Computed values

Calculations on CrTiO4 [C2/m] with r²SCAN+U yield a bandgap pressure coefficient α_P of -2.1 meV/GPa, a calculated band-gap deformation potential dE_g/d ln V of 0.40 eV, a calculated direct-gap volume deformation potential a_V of -0.70 eV, a volume scaling exponent of the magnetic moment of 0.98 and a bulk modulus B of 193 GPa.
Calculations on K2Mn3V2O8(CO3) [P6_3/m] with r²SCAN+U yield a bandgap pressure coefficient α_P of -56.4 meV/GPa, a calculated band-gap deformation potential dE_g/d ln V of 4.25 eV, a calculated direct-gap volume deformation potential a_V of 4.25 eV, a volume scaling exponent of the magnetic moment of 0.10 and a bulk modulus B of 75.4 GPa.
With r²SCAN+rVV10, we obtain for Sr2AlSbSe5 [Cmc21] a bandgap pressure coefficient α_P of -24.3 meV/GPa, a calculated band-gap deformation potential dE_g/d ln V of 1.08 eV, a calculated direct-gap volume deformation potential a_V of 0.06 eV and a bulk modulus B of 44.3 GPa.
Calculations on pyrargyrite silver thioantimonite with r2SCAN yield a bandgap pressure coefficient α_P of -130 meV/GPa, a calculated band-gap deformation potential dE_g/d ln V of 3.82 eV, a calculated direct-gap volume deformation potential a_V of 3.52 eV and a bulk modulus B of 29.3 GPa.
With r²SCAN+U, we obtain for CuMnP2O7 [C2] a bandgap pressure coefficient α_P of -8.4 meV/GPa, a calculated band-gap deformation potential dE_g/d ln V of 0.92 eV, a calculated direct-gap volume deformation potential a_V of 0.82 eV, a volume scaling exponent of the magnetic moment of 0.12 and a bulk modulus B of 110 GPa.
Calculations on Sr2GeP2 [P2_1/c] with r²SCAN+rVV10 yield a bandgap pressure coefficient α_P of -14.1 meV/GPa, a calculated band-gap deformation potential dE_g/d ln V of 0.67 eV, a calculated direct-gap volume deformation potential a_V of 1.19 eV and a bulk modulus B of 47.4 GPa.
Calculations on lithium hexafluorotitanate(III) [C2/c] with r²SCAN+U yield a bandgap pressure coefficient α_P of -4.7 meV/GPa, a calculated band-gap deformation potential dE_g/d ln V of 0.25 eV, a calculated direct-gap volume deformation potential a_V of 0.22 eV, a volume scaling exponent of the magnetic moment of 0.02 and a bulk modulus B of 52.4 GPa.
With r²SCAN+U, we obtain for MnIn2F8 [C2/m] a bandgap pressure coefficient α_P of -73.5 meV/GPa, a calculated band-gap deformation potential dE_g/d ln V of 5.32 eV, a calculated direct-gap volume deformation potential a_V of 5.32 eV, a volume scaling exponent of the magnetic moment of 0.02 and a bulk modulus B of 72.4 GPa.
Calculations on Ca2MgSe3 [Immm] with r2SCAN yield a bandgap pressure coefficient α_P of -40.8 meV/GPa, a calculated band-gap deformation potential dE_g/d ln V of 2.26 eV, a calculated direct-gap volume deformation potential a_V of -4.30 eV and a bulk modulus B of 55.4 GPa.
Calculations on Mo2TeS3 [P3m1] with r²SCAN+rVV10 yield a bandgap pressure coefficient α_P of -23.9 meV/GPa, a calculated band-gap deformation potential dE_g/d ln V of 0.97 eV, a calculated direct-gap volume deformation potential a_V of -1.86 eV and a bulk modulus B of 40.5 GPa.
Calculations on SrSn(PO4)2 [C2/c] with r2SCAN yield a bandgap pressure coefficient α_P of 59.3 meV/GPa, a calculated band-gap deformation potential dE_g/d ln V of -3.97 eV, a calculated direct-gap volume deformation potential a_V of -3.89 eV and a bulk modulus B of 66.9 GPa.
Calculations on TlNbOBr4 [C2] with r²SCAN+rVV10 yield a bandgap pressure coefficient α_P of -123 meV/GPa, a calculated band-gap deformation potential dE_g/d ln V of 2.37 eV, a calculated direct-gap volume deformation potential a_V of 1.98 eV and a bulk modulus B of 19.3 GPa.
With r²SCAN+U, we obtain for Y2ZnNiO6 [R-3] a bandgap pressure coefficient α_P of 4.0 meV/GPa, a calculated band-gap deformation potential dE_g/d ln V of -0.67 eV, a calculated direct-gap volume deformation potential a_V of -0.92 eV and a bulk modulus B of 168 GPa.
With r2SCAN, we obtain for cubic lithium bismuthide a bandgap pressure coefficient α_P of 14.3 meV/GPa, a calculated band-gap deformation potential dE_g/d ln V of -0.42 eV, a calculated direct-gap volume deformation potential a_V of -5.28 eV and a bulk modulus B of 29.7 GPa.
Calculations on Hf2ZrNi4Sb4 [I-42m] with r2SCAN yield a bandgap pressure coefficient α_P of 1.3 meV/GPa, a calculated band-gap deformation potential dE_g/d ln V of -0.16 eV, a calculated direct-gap volume deformation potential a_V of -0.50 eV and a bulk modulus B of 120 GPa.
Calculations on Mg3Te2Se [Cc] with r²SCAN+rVV10 yield a bandgap pressure coefficient α_P of 105 meV/GPa, a calculated band-gap deformation potential dE_g/d ln V of -4.46 eV, a calculated direct-gap volume deformation potential a_V of -4.46 eV and a bulk modulus B of 42.3 GPa.
Calculations on Ba6ZrS8 [Fm-3m] with r²SCAN+rVV10 yield a bandgap pressure coefficient α_P of -20.6 meV/GPa, a calculated band-gap deformation potential dE_g/d ln V of 0.93 eV, a calculated direct-gap volume deformation potential a_V of 0.93 eV and a bulk modulus B of 45.1 GPa.
With r²SCAN+U, we obtain for Co(VO)2(PO4)2·4H2O [P-1] a bandgap pressure coefficient α_P of 6.7 meV/GPa, a calculated band-gap deformation potential dE_g/d ln V of -0.53 eV, a calculated direct-gap volume deformation potential a_V of -0.53 eV, a volume scaling exponent of the magnetic moment of 0.13 and a bulk modulus B of 79.2 GPa.
Calculations on BaMgCo2F8 [P-1] with r²SCAN+U yield a bandgap pressure coefficient α_P of 6.6 meV/GPa, a calculated band-gap deformation potential dE_g/d ln V of -0.32 eV, a calculated direct-gap volume deformation potential a_V of -0.32 eV, a volume scaling exponent of the magnetic moment of 0.02 and a bulk modulus B of 48.9 GPa.
With r²SCAN+U, we obtain for Mn2CrTaO6 [R3] a bandgap pressure coefficient α_P of 11.0 meV/GPa, a calculated band-gap deformation potential dE_g/d ln V of -2.17 eV, a calculated direct-gap volume deformation potential a_V of -2.17 eV, a volume scaling exponent of the magnetic moment of 0.15 and a bulk modulus B of 197 GPa.
Calculations on manganese metasilicate [Pbcn] with r²SCAN+U yield a bandgap pressure coefficient α_P of -27.6 meV/GPa, a calculated band-gap deformation potential dE_g/d ln V of 2.53 eV, a volume scaling exponent of the magnetic moment of 0.05 and a bulk modulus B of 91.6 GPa. In the lab, MnSiO3 (clinopyroxene P21/c) shows a bulk modulus of 102 GPa.
With r2SCAN, we obtain for BiMgVO5 [P2_1/c] a bandgap pressure coefficient α_P of 1.2 meV/GPa, a calculated band-gap deformation potential dE_g/d ln V of -0.09 eV, a calculated direct-gap volume deformation potential a_V of 0.13 eV and a bulk modulus B of 77.6 GPa.
Calculations on Cs2CoO3 [Cmce] with r²SCAN+U yield a bandgap pressure coefficient α_P of -11.1 meV/GPa, a calculated band-gap deformation potential dE_g/d ln V of 0.34 eV, a calculated direct-gap volume deformation potential a_V of 0.27 eV, a volume scaling exponent of the magnetic moment of 0.04 and a bulk modulus B of 30.2 GPa.
With r²SCAN+U+rVV10, we obtain for Rb3Fe2Cl9 [P-3m1] a bandgap pressure coefficient α_P of -9.2 meV/GPa, a calculated band-gap deformation potential dE_g/d ln V of 0.23 eV, a calculated direct-gap volume deformation potential a_V of 0.60 eV, a volume scaling exponent of the magnetic moment of 0.05 and a bulk modulus B of 24.8 GPa.